First-principles data

Ba₂ZrGeO₆ (Fm3̄m), n-type carriers
functional: r2SCAN + spin-orbit coupling
absolute Seebeck coefficient S(T = 900 K) at doping level N = 1e+18 cm⁻³: -736 uV/K
absolute Seebeck coefficient S(T = 900 K) at doping level N = 1e+19 cm⁻³: -538 uV/K
absolute Seebeck coefficient S(T = 900 K) at doping level N = 1e+20 cm⁻³: -344 uV/K
absolute Seebeck coefficient S(T = 900 K) at doping level N = 1e+21 cm⁻³: -176 uV/K

CsMgF3 (Pm-3m), electrons
functional: r2SCAN + spin-orbit coupling
absolute Seebeck coefficient S(T = 900 K) at doping level N = 1e+18 cm⁻³: -533 uV/K
absolute Seebeck coefficient S(T = 900 K) at doping level N = 1e+19 cm⁻³: -337 uV/K
absolute Seebeck coefficient S(T = 900 K) at doping level N = 1e+20 cm⁻³: -155 uV/K

BiSbTe (Pnma), n-type carriers
functional: HSE06 + spin-orbit coupling
absolute Seebeck coefficient S(T = 900 K) at doping level N = 1e+18 cm⁻³: -37 uV/K
absolute Seebeck coefficient S(T = 900 K) at doping level N = 1e+19 cm⁻³: -41 uV/K
absolute Seebeck coefficient S(T = 900 K) at doping level N = 1e+20 cm⁻³: -79 uV/K
absolute Seebeck coefficient S(T = 900 K) at doping level N = 1e+21 cm⁻³: -87 uV/K

MgZn₂F₆ (P4₂/mnm), free holes
functional: r2SCAN + spin-orbit coupling
absolute Seebeck coefficient S(T = 900 K) at doping level N = 1e+18 cm⁻³: 870 uV/K
absolute Seebeck coefficient S(T = 900 K) at doping level N = 1e+19 cm⁻³: 672 uV/K
absolute Seebeck coefficient S(T = 900 K) at doping level N = 1e+20 cm⁻³: 474 uV/K
absolute Seebeck coefficient S(T = 900 K) at doping level N = 1e+21 cm⁻³: 275 uV/K

ScSbSe₃ (R3m), n-type carriers
functional: r2SCAN + spin-orbit coupling
remark: The undoped crystal's own electrons and holes change the coefficient by 10 μV/K or more up to 10¹⁸ per cm³ at 900 K, and the second set's often at heavier doping and lower temperature too. Those values hang on the gap, and on giving electrons and holes the same relaxation time. r2SCAN usually makes a gap too narrow. HSE06 gives these bands a gap of 0.98 eV
absolute Seebeck coefficient S(T = 900 K) at doping level N = 1e+18 cm⁻³: -340 uV/K
absolute Seebeck coefficient S(T = 900 K) at doping level N = 1e+19 cm⁻³: -450 uV/K
absolute Seebeck coefficient S(T = 900 K) at doping level N = 1e+20 cm⁻³: -272 uV/K
absolute Seebeck coefficient S(T = 900 K) at doping level N = 1e+21 cm⁻³: -141 uV/K

Ag₃VO₄ (C2/c), free holes
functional: HSE06 + spin-orbit coupling
absolute Seebeck coefficient S(T = 900 K) at doping level N = 1e+18 cm⁻³: 739 uV/K
absolute Seebeck coefficient S(T = 900 K) at doping level N = 1e+19 cm⁻³: 541 uV/K
absolute Seebeck coefficient S(T = 900 K) at doping level N = 1e+20 cm⁻³: 343 uV/K
absolute Seebeck coefficient S(T = 900 K) at doping level N = 1e+21 cm⁻³: 150 uV/K

GaTe (R3m), free holes
functional: HSE06 + spin-orbit coupling
absolute Seebeck coefficient S(T = 900 K) at doping level N = 1e+18 cm⁻³: 462 uV/K
absolute Seebeck coefficient S(T = 900 K) at doping level N = 1e+19 cm⁻³: 313 uV/K
absolute Seebeck coefficient S(T = 900 K) at doping level N = 1e+20 cm⁻³: 142 uV/K

Cu2HgSiSe3S (Cm), holes
functional: r2SCAN + spin-orbit coupling
remark: The undoped crystal's own electrons and holes change the coefficient by 10 μV/K or more up to 10¹⁹ per cm³ at 600 K and up to 10²⁰ at 900 K, and the second set's often at heavier doping and lower temperature too. Those values, of which some even have their sign reversed, hang on the gap, and on giving electrons and holes the same relaxation time. r2SCAN usually makes a gap too narrow. HSE06 gives these bands a gap of 1.05 eV
absolute Seebeck coefficient S(T = 900 K) at doping level N = 1e+18 cm⁻³: -134 uV/K
absolute Seebeck coefficient S(T = 900 K) at doping level N = 1e+19 cm⁻³: 67 uV/K
absolute Seebeck coefficient S(T = 900 K) at doping level N = 1e+20 cm⁻³: 353 uV/K
absolute Seebeck coefficient S(T = 900 K) at doping level N = 1e+21 cm⁻³: 191 uV/K